| Compound | Method | Shortest nearest-neighbour distance across the interface [Å] | Interface dipole [eV] |
|---|---|---|---|
| P63/mmc Os(10-11) on Pbca HfO2(010) | r2SCAN+rVV10 | 1.99 | 0.57 |